Computed values

Formula	System	Method	Remark	Highest zone-center phonon frequency [cm⁻¹]
γ-WO₃	ε_[010] = +3%, uniaxial	PET-MAD-S 1.6 (machine-learned potential)	without LO-TO splitting	1038